First-principles data

According to DFT-r2SCAN, La6Ru2Pd [C2/m] has a ρλ product along the least favorable axis of 25.1 ×10⁻¹⁶ Ω m².

At the DFT-r2SCAN level, Ca2Au3Sn [Fmmm] shows a ρλ product along the least favorable axis of 30.5 ×10⁻¹⁶ Ω m².

At the DFT-r2SCAN level, PdPt6Zn [P4/mmm] shows a ρλ product along the least favorable axis of 7.73 ×10⁻¹⁶ Ω m².

At the DFT-r2SCAN level, Ba5Ag4Zn [P4/mmm] shows a ρλ product along the least favorable axis of 19.9 ×10⁻¹⁶ Ω m².

At the DFT-r2SCAN level, La2Zn2In3 [Cmcm] shows a ρλ product along the least favorable axis of 79.6 ×10⁻¹⁶ Ω m².

According to DFT-r2SCAN, Sc2CrAgC [P4/mmm] has a ρλ product along the least favorable axis of 30.2 ×10⁻¹⁶ Ω m² and a spin polarisation of the current of -3 %.

At the DFT-r2SCAN level, Sr2YPt4Ga3 [P-4m2] shows a ρλ product along the least favorable axis of 37.8 ×10⁻¹⁶ Ω m².

According to DFT-r2SCAN, Ca2Pt3Al4Si [P-4m2] has a ρλ product along the least favorable axis of 35.8 ×10⁻¹⁶ Ω m².

At the DFT-r2SCAN level, Y3ZnN [Pnma] shows a ρλ product along the least favorable axis of 174 ×10⁻¹⁶ Ω m².

According to DFT-r2SCAN, Ni2InSn [Pmmn] has a ρλ product along the least favorable axis of 14.4 ×10⁻¹⁶ Ω m².

At the DFT-r2SCAN level, BaPd2In2 [C2/m] shows a ρλ product along the least favorable axis of 28.4 ×10⁻¹⁶ Ω m².

According to DFT-r2SCAN, BaRhAl9 [P63/mmc] has a ρλ product along the least favorable axis of 21.9 ×10⁻¹⁶ Ω m².

At the DFT-r2SCAN level, YZr4Ir5 [P4/mmm] shows a ρλ product along the least favorable axis of 39.0 ×10⁻¹⁶ Ω m².

According to DFT-r2SCAN, YNi2Zn5 [Immm] has a ρλ product along the least favorable axis of 13.5 ×10⁻¹⁶ Ω m².

According to DFT-r2SCAN, Y3Ga2 [P4/mbm] has a ρλ product along the least favorable axis of 35.1 ×10⁻¹⁶ Ω m².

According to DFT-r2SCAN, ScZn3 [Cmcm] has a ρλ product along the least favorable axis of 16.5 ×10⁻¹⁶ Ω m².

According to DFT-r2SCAN, DyTiSi [P4/nmm] has a ρλ product along the least favorable axis of 432 ×10⁻¹⁶ Ω m² and a spin polarisation of the current of 10 %.

According to DFT-r2SCAN, MgPd6Sb2 [C2/m] has a ρλ product along the least favorable axis of 18.0 ×10⁻¹⁶ Ω m².

According to DFT-r2SCAN, Ce5Si3 [I4/mcm] has a ρλ product along the least favorable axis of 40.1 ×10⁻¹⁶ Ω m² and a spin polarisation of the current of -41 %.

According to DFT-r2SCAN, V2Pd8Al [C2/m] has a ρλ product along the least favorable axis of 24.7 ×10⁻¹⁶ Ω m².

According to DFT-r2SCAN, Y5Bi [Cmmm] has a ρλ product along the least favorable axis of 28.6 ×10⁻¹⁶ Ω m² and a spin polarisation of the current of 14 %.

According to DFT-r2SCAN, Mg2AgGa3 [Fmmm] has a ρλ product along the least favorable axis of 15.7 ×10⁻¹⁶ Ω m².

According to DFT-r2SCAN, Mg4IrPtGe2 [P-6m2] has a ρλ product along the least favorable axis of 703 ×10⁻¹⁶ Ω m².

According to r2SCAN+rVV10, AlTa2Te4 [P21/c] has a ρλ product along the least favorable axis of 409 ×10⁻¹⁶ Ω m².